Simulation summary

monoclinic Ag3InP2O8 (C2/m), +3% (001) biaxial strain by PBEsol → electron effective mass 0.43 m_e
fluorite-type PtSn2 (Fm-3m), under +6.75% shear between [110] and [001] by rSCAN → density of states within about 0.2 eV of the Fermi level 0.335 states/eV per atom, mean Fermi velocity 8.704 10⁵ m/s, energy relative to the unstrained cell 8.868 meV/atom, shear stress 1.864 GPa
hexagonal ordered Ta0.5Nb0.5B2 (P6/mmm) by PBEsol → volume 9.1 Å³/atom
tetragonal Sc2S2Te (I4/mmm) by r2SCAN → density 3.954 g/cm³, mean distance to the nearest neighbour 2.732 Å, lattice constant a 4.278 Å, lattice constant c 12.93 Å, mean distance from the Sc site to its 4 nearest neighbours 2.523 Å
monoclinic Cu4PbGeS4Se2 (Cm) by LDA → density of states within about 0.4 eV of the Fermi level 0.308 states/eV per atom
SnZnSe2 (I-42d) by r2SCAN (remark: doubtful: it relaxed to a cell whose proportions differ from the given one's by over 8%) → hole mass (harmonic mean over directions) 0.753 m_e
Ga7AlTe3Se5 (P3m1) by PBEsol+D3(BJ) → theoretical band gap 0.65 eV
tetragonal FeRu4In5 (P4/mmm) by PBEsol → magnetic moment 0.23 μB/atom
triclinic Cu4Hg2SiGeS4Se4 (P1) by HSE06 → theoretical smallest direct gap 1.087 eV
hexagonal AuNi2Sn3 (P63/mmc) by MS1 → density of states within about 0.4 eV of the Fermi level 0.424 states/eV per atom
Fe2WCSn (P4/mmm), on the lattice of Fe2CrCSn by PBEsol+DMFT → largest lasting moment of a d shell in the paramagnet 1.317 μB, largest instantaneous moment of a d shell 2.042 μB, mass enhancement of the quasiparticles 3.600
Pt2Mg3 (P-3m1) by PBEsol → elastic constant C33 176.6 GPa, elastic constant C44 38.31 GPa, Poisson's ratio (Hill average) 0.313, longitudinal speed of sound in a polycrystal 4.170 km/s, transverse speed of sound in a polycrystal 2.176 km/s, elastic Debye temperature 275.3 K